compound; symmetry; case; method; remark; result
V₃S₅; No. 2; -; r²SCAN; doubtful; "mean density of states in a window of roughly ±0.4 eV centred on EF 0.397 states/eV per atom; degree of spin polarisation around EF 30.80 %; largest single-site spin moment (m_max) 1.751 Bohr magnetons"
TiWAl₆; No. 12; point defect Hf_Ti, 1 in 6; SCAN; -; mean density of states in a window of roughly ±0.4 eV centred on EF 0.270 states/eV per atom
Hf₃CrAl₃Ge₂; No. 157; point defect Hfᵢ⁰, 27-atom cell; AM05; -; mean density of states in a window of roughly ±0.4 eV centred on EF 0.586 states/eV per atom
Ba2Ir2BSn2; C2/m; -; HSE06; -; mean density of states in a window of roughly ±0.4 eV centred on EF 0.310 states/eV per atom
PbSiGe₂; No. 38; -; r²SCAN; -; mean density of states in a window of roughly ±0.4 eV centred on EF 0.084 states/eV per atom
SrCoRuGe2; I-4m2; Ir substituting for Co, 1 in 5; GAM; -; mean density of states in a window of roughly ±0.4 eV centred on EF 0.529 states/eV per atom
ScPt4Al3; R-3m; -; r2SCAN+SOC; -; mean density of states in a window of roughly ±0.4 eV centred on EF 0.301 states/eV per atom
La₃RhZn₃SnGe; No. 174; -; r²SCAN; -; "mean density of states in a window of roughly ±0.4 eV centred on EF 0.401 states/eV per atom; ΔE_mix vs. P6̄2m La₃RhZn₃Sn₂ and P6̄2m La₃RhZn₃Ge₂ 8.353 meV atom⁻¹"
SrCa₂Zn₂Ga₂; No. 166; point defect Va_Zn⁰, 28-atom cell; r²SCAN; -; mean density of states in a window of roughly ±0.4 eV centred on EF 0.400 states/eV per atom
ordered Sc₂As₀.₅Sb₀.₅Bi; No. 10; point defect Sn_Sb, 1 in 4; r²SCAN; -; mean density of states in a window of roughly ±0.4 eV centred on EF 0.215 states/eV per atom
Ca2Pt3AuGe4; P-4m2; neutral Ge vacancy (site 2 of 3), 30-atom cell; r²SCAN; -; mean density of states in a window of roughly ±0.4 eV centred on EF 0.405 states/eV per atom
Ta₂AlC MAX phase; -; point defect Hg_Al, 1 in 8; optPBE-vdW; -; mean density of states in a window of roughly ±0.4 eV centred on EF 0.339 states/eV per atom
Pt₃NiCuAl₇; No. 38; point defect Va_Al⁰ (site 3 of 5), 24-atom cell; r2SCAN+SOC; -; mean density of states in a window of roughly ±0.4 eV centred on EF 0.500 states/eV per atom
La₅GeSi₂; No. 69; point defect Va_La⁰ (14-fold site), 32-atom cell; BEEF-vdW; -; mean density of states in a window of roughly ±0.4 eV centred on EF 1.002 states/eV per atom
L10 NbIr; -; point defect Sc_Ir, 1 in 16; r2SCAN+rVV10+SOC; -; mean density of states in a window of roughly ±0.4 eV centred on EF 0.725 states/eV per atom
Sc₂AsTe; No. 166; point defect Se_Te, 1 in 7; PBEsol; -; mean density of states in a window of roughly ±0.4 eV centred on EF 0.433 states/eV per atom
La₁₃Zn₂; No. 2; point defect Laᵢ⁰, 30-atom cell; HSE06; -; mean density of states in a window of roughly ±0.4 eV centred on EF 1.016 states/eV per atom
MgRh2BiO6; R3; C substituting for O (3-fold site), 1 in 24; PBEsol; -; mean density of states in a window of roughly ±0.4 eV centred on EF 0.297 states/eV per atom
Cu2ZnAlSe4; I-42m; -; r2SCAN+rVV10+SOC; -; mean density of states in a window of roughly ±0.4 eV centred on EF 0.490 states/eV per atom
NbCo₂Al₃; No. 123; -; r2SCAN+rVV10; -; mean density of states in a window of roughly ±0.4 eV centred on EF 0.501 states/eV per atom
In₅N₂PAs₂; No. 44; -; r²SCAN; -; mean density of states in a window of roughly ±0.4 eV centred on EF 0.033 states/eV per atom
Y₂Au₂In; No. 127; -; PBEsol; -; mean density of states in a window of roughly ±0.4 eV centred on EF 0.578 states/eV per atom
Ti₃VMo₄Pd₄; No. 107; -; PBEsol; -; "mean density of states in a window of roughly ±0.4 eV centred on EF 0.670 states/eV per atom; G_VRH 83.45 GPa; VRH-averaged elastic modulus E 220.7 GPa; frequency of the highest optical mode at Γ in the computed cell 280.0 1/cm; ΔE_mix vs. P4/nmm VMoPd and P4/nmm TiMoPd -1.772 meV atom⁻¹; Poisson's ratio (Voigt–Reuss–Hill average) 0.322"
PdAu3; Pmm2; neutral Au vacancy (site 3 of 3), 32-atom cell; LDA; -; mean density of states in a window of roughly ±0.4 eV centred on EF 0.404 states/eV per atom
ordered Ta₀.₅Nb₀.₅W₁.₇₅Mo₀.₂₅; No. 156; point defect Ti_Nb (14-fold site), 1 in 6; GAM; doubtful; mean density of states in a window of roughly ±0.4 eV centred on EF 0.578 states/eV per atom
Hf₃V₂S₁₀; No. 12; -; rVV10; -; "mean density of states in a window of roughly ±0.4 eV centred on EF 0.395 states/eV per atom; degree of spin polarisation around EF 66.05 %; G_VRH 21.73 GPa; VRH-averaged elastic modulus E 55.29 GPa; largest single-site spin moment (m_max) 0.969 Bohr magnetons; Poisson's ratio (Voigt–Reuss–Hill average) 0.272"
TiV₅Sn₂; No. 115; point defect Al_Sn, 1 in 8; HSE06; -; mean density of states in a window of roughly ±0.4 eV centred on EF 0.769 states/eV per atom
Ba₂GeTe₅; No. 8; point defect Teᵢ⁰, 32-atom cell; HSE12s; -; mean density of states in a window of roughly ±0.4 eV centred on EF 0.114 states/eV per atom
Hf₂TiMo₃N₆; No. 1; point defect Ti_Mo⁰ (site 2 of 3), 36-atom cell; HSE06; -; mean density of states in a window of roughly ±0.4 eV centred on EF 0.219 states/eV per atom
Ca2NiC2; P-3m1; -; PBEsol; -; mean density of states in a window of roughly ±0.4 eV centred on EF 0.505 states/eV per atom
GdAl₂Si₂; No. 164; -; HSE06; -; "mean density of states in a window of roughly ±0.4 eV centred on EF 0.265 states/eV per atom; degree of spin polarisation around EF 9.34 %; largest single-site spin moment (m_max) 7.136 Bohr magnetons"
Ru₃Rh₂CoAl₆; No. 12; point defect Pt_Ru (site 1 of 2), 1 in 6; LDA; -; mean density of states in a window of roughly ±0.4 eV centred on EF 0.310 states/eV per atom